Simulation summary

crystal	space group	system	theory	remark	result	measured
PtIn	P213	(100) surface	r2SCAN meta-GGA	-	vacuum work function 4.41 eV	-
tetragonal TiCl3F	I4_1/a, No. 88	-	r2SCAN meta-GGA	-	bulk modulus K 8 GPa	-
α-trigermanium tetranitride	-	-	r2SCAN meta-GGA	-	formation enthalpy -0.14 eV per atom	Ge3N4 (phase not stated): formation enthalpy -15.1 kcal/mol (298 K)
cubic Ru3Ga2Sb5	I-43m, No. 217	-	r2SCAN+rVV10	-	theoretical density 9.06 g cm⁻³; energy relative to competing phases 65 meV atom⁻¹; atomization energy per atom 4.27 eV per atom	-
tetragonal ordered ZnGe0.5Si0.5As2	I-4, No. 82	-	the study of doping limits (r2SCAN, against HSE06's band edges)	-	EC − EF at the n-type doping limit 0.30 eV; EF − EV at the p-type doping limit -0.31 eV; min(n-type doping limit below CBM, p-type doping limit above VBM) -0.31 eV	-
MnBrCl	Pmmn	-	r2SCAN+rVV10	-	net spin moment 0.00 μ_B/atom	-
La3SbO7	Cmcm	-	HSE06 hybrid DFT	-	net spin moment 0.00 μ_B/atom	-
rhombohedral ordered CdSe0.25S0.75	R-3m, No. 166	Cl dopant on a S site (ClS)	a hydrogen-like model (on r2SCAN's band mass)	a hydrogen-like estimate	dopant donor level below the CBM 0.00 eV; ionisation energy of the defect's deepest level with respect to the closer band edge 0.00 eV	-
Ti4VC2N3	Immm	dilute Cu solute	r2SCAN meta-GGA	-	enthalpy of solution of Cu 2.90 eV; dissolution energy of copper at saturation 2.90 eV; ΔV per Cu atom 0.5 Å^3; solution enthalpy difference (at saturation minus from the element) 0.00 eV	-
layered perovskite samarium dititanate	-	-	HSE06 hybrid DFT	4f levels left out	calculated energy band gap 4.61 eV	Sm2Ti2O7 (pyrochlore, Fd-3m): optical gap 3.8 eV (powder, 298 K, direct, UV-visible absorption Tauc plot)
tetragonal Ba2FeTaO6 (barium iron tantalate)	P4/mmm, No. 123	(201) surface	r2SCAN+U	may be polar	γ_surf 1.23 J m-2	-
hexagonal W3PtC2	P-6m2, No. 187	-	r2SCAN meta-GGA	-	cell volume per atom 12.2 Å3/atom	-
tetragonal RbNaBa5Sc4Sn4	I4mm, No. 107	-	r2SCAN+rVV10	-	formation enthalpy -0.54 eV per atom	-
orthorhombic AgSbS2 (silver antimony disulfide)	Pnma, No. 62	Pd dopant on an Ag site (PdAg)	r2SCAN+rVV10, against HSE06's band edges	-	donor ionisation energy (EC − ED) 1.07 eV; defect acceptor level above the valence band edge 0.76 eV; ionisation energy of the defect's deepest level with respect to the closer band edge 0.44 eV; peak position of the acceptor luminescence band 0.51 eV; classical energy barrier to non-radiative capture at the defect 0.26 eV	-
monoclinic Co4Ge3As	Pm, No. 6	no spin	r2SCAN meta-GGA	-	cell volume per atom 12.9 Å3/atom	-
AgGeTeO6	C2	-	r2SCAN meta-GGA	-	bulk modulus K 122 GPa	-